crystal & case & functional & remark & result \\
\hline
neutral hydrolysis of the Si-O bond of Si(CH$_{2}$NH$_{2}$)(OH)$_{2}$-OSiH$_{3}$ in water (cluster model of a low-k film or silane monolayer) & associative pathway in pure water, 3 extra explicit H2O & ωB97M-V/SMD//B3LYP-D4 & this method missed its lab check; the change with temperature is unreliable & overall free-energy barrier ΔG‡ (80 °C, largest climb from the reactants or any earlier minimum) 60.1 kJ mol⁻¹; per-bond log10 TST rate (rate in s⁻¹) in water alone at T = 80 °C 4.0; overall free-energy barrier ΔG‡ (160 °C, largest climb from the reactants or any earlier minimum) 74.7 kJ mol⁻¹; per-bond log10 TST rate (rate in s⁻¹) in water alone at T = 160 °C 3.9 \\
OH⁻ attack on an In(OH)$_{2}$(H$_{2}$O)-PH$_{2}$ cluster representing InP with In–P bond rupture in aqueous medium & +1 explicit H2O, [etchant] = 1 M, hydrolytic route & ωB97M-V/SMD//B3LYP-D4 & this method missed its lab check; the change with temperature is unreliable; the metal has fewer neighbors than in many solids, so may react far more easily than its film; the metal may hold too few waters; with so few waters the barrier may be far off; ωB97M-V's barriers on metals are below measured ones & overall free-energy barrier ΔG‡ (80 °C, largest climb from the reactants or any earlier minimum) 103.2 kJ mol⁻¹; log10 of the Eyring rate constant per bond (s⁻¹) at 80 °C and 1 M etchant -2.4 \\
neutral Sc–N bond hydrolysis in ScF$_{2}$(H$_{2}$O)–NHSc(OH)$_{2}$(H$_{2}$O) (ScN cluster model) in water & 3 extra explicit H2O, pure water, hydrolysis reaction & ωB97M-V/SMD//B3LYP-D4 & this method missed its lab check; the change with temperature is unreliable; the metal has fewer neighbors than in many solids, so may react far more easily than its film; the metal may hold too few waters; ωB97M-V's barriers on metals are below measured ones; forms with a further bridge, which can be much lower, were left out & overall free-energy barrier ΔG‡ (80 °C, largest climb from the reactants or any earlier minimum) 44.8 kJ mol⁻¹; per-bond log10 TST rate (rate in s⁻¹) in water alone at T = 80 °C 6.2; overall free-energy barrier ΔG‡ (160 °C, largest climb from the reactants or any earlier minimum) 44.6 kJ mol⁻¹; per-bond log10 TST rate (rate in s⁻¹) in water alone at T = 160 °C 7.6 \\
Si–Si bond rupture in aqueous medium with HF$_{2}$⁻ as the etching species (silicon represented by the cluster SiF$_{3}$–SiH(SiH$_{3}$)$_{2}$) & 3 additional explicit water molecules, 1 M etchant, associative mechanism & ωB97M-V/SMD//B3LYP-D4 & this method missed its lab check; the change with temperature is unreliable & overall free-energy barrier ΔG‡ (80 °C, largest climb from the reactants or any earlier minimum) 46.4 kJ mol⁻¹; log10 of the Eyring rate constant per bond (s⁻¹) at 80 °C and 1 M etchant 6.0 \\
the aqueous cleavage of the In-O bond of In(OH)2(H2O)-OIn(OH)2(H2O) (a cluster model of In2O3) by HF2⁻ with NH4⁺ & 3 further explicit waters, etchant at 1 mol/L, its parts already together, a path on which the metal first binds the new group & ωB97M-V/SMD//B3LYP-D4 & this method missed its lab check; the change with temperature is unreliable; the metal has fewer neighbors than in many solids, so may react far more easily than its film; the metal may hold too few waters; ωB97M-V's barriers on metals are below measured ones; forms with a further bridge, which can be much lower, were left out & overall free-energy barrier ΔG‡ (80 °C, largest climb from the reactants or any earlier minimum, even an off-pathway one) 63.5 kJ mol⁻¹; log10 of the per-bond transition state theory rate in s⁻¹ at 80 °C with 1 M preformed etchant complex 3.5 \\
breaking of the Si-N bond in a cluster model of SiCN, Si(CH$_{3}$)(OH)$_{2}$-NHSiH$_{3}$, by H$_{3}$PO$_{4}$ with H$_{3}$O⁺ participation in the aqueous phase & extra explicit H2O: 3, etchant: 1 mol/L, preassociated, mechanism: associative & ωB97M-V/SMD//B3LYP-D4 & this method missed its lab check; the change with temperature is unreliable; ωB97M-V's Si-N barriers are far below those from measured etch rates & overall free-energy barrier ΔG‡ (80 °C, largest climb from the reactants or any earlier minimum) 55.1 kJ mol⁻¹; log10 of the per-bond transition state theory rate in s⁻¹ at 80 °C with 1 M preformed etchant complex 4.7; overall free-energy barrier ΔG‡ (160 °C, largest climb from the reactants or any earlier minimum) 74.1 kJ mol⁻¹; log10 of the per-bond transition state theory rate in s⁻¹ at 160 °C with 1 M preformed etchant complex 4.0 \\
Si-Si bond of the SiGe cluster model Si(OH)$_{3}$-Si(GeH$_{3}$)$_{3}$ undergoing oxidation by peroxyacetic acid in aqueous solution & explicit solvation by 3 extra waters, 1 molar etchant, oxidation in more than one elementary step & ωB97M-V/SMD//B3LYP-D4 & this method missed its lab check; the change with temperature is unreliable & overall free-energy barrier ΔG‡ (80 °C, largest climb from the reactants or any earlier minimum) 83.3 kJ mol⁻¹; log10 of the Eyring rate constant per bond (s⁻¹) at 80 °C and 1 M etchant 0.5 \\
F⁻-mediated splitting of Ge(OH)$_{3}$-OGe(OH)$_{3}$ (GeO$_{2}$ model cluster) at its Ge–O bond under aqueous conditions & 6 additional explicit water molecules, 1 M etchant, associative mechanism & ωB97M-V/SMD//B3LYP-D4 & this method missed its lab check; the change with temperature is unreliable & overall free-energy barrier ΔG‡ (80 °C, largest climb from the reactants or any earlier minimum) 57.9 kJ mol⁻¹; log10 of the Eyring rate constant per bond (s⁻¹) at 80 °C and 1 M etchant 4.3 \\